First-principles data

We ran DFT (PBEsol) on ReRu (Pm-3m) and found that its ΔHf is 0.59 eV/atom.

When Cd₄SSe₂Te (Pmm2) (+2% strain along [010], no Poisson relaxation) is calculated with optB88-vdW, the strain energy is 2.606 meV atom⁻¹ and the σ (uniaxial, tension positive) is 1.355 GPa.

We ran PET-OMat-S (machine-learned potential) on a sheet of WMoS₄ (uniaxial ΔL/L0 = +1.5% along the in-plane direction orthogonal to a shortest lattice vector) and found that its lowest optical-branch frequency at the BZ center (negative for an imaginary mode) is 141.1 cm⁻¹.

When La3FeAl2O9 (P4/mmm) (+3% uniaxial strain along [001], other dimensions held) is calculated with DFT (PBE), the net magnetic moment μ is 0.23 Bohr magnetons per atom.

When H4ScNF4 (I4/mcm) is calculated with GLLB-SC, the me* is 0.65 mₑ.

We ran PBE0@PBE on Cs2Pb2Cl5Br (Cmmm) (+4.5% shear strain between [010] and [100]) and found that its computed minimum direct band gap is 3.187 eV.

We ran DFT (PBE) on hexagonal chromium disilicide (biaxial ε∥ = -1.5%, (0001) plane) and found that its computed band gap Eg is 0.38 eV. In experiments on unstrained CrSi2 (C40, P6222), the band gap is 0.35 eV (thermal gap, resistivity and Hall effect).

We ran PET-MAD-S 1.6 (machine-learned potential) on Zn₂Cd₂SeTe₃ (R3m) (remark: without LO-TO splitting) and found that its ω_max(Γ) is 214 cm⁻¹.